sodium erbium chloride (Na3ErCl6) [P2_1/c, No. 14], (010) face, film thickness 3.6 Å by HSE -> ionisation energy 7.46 eV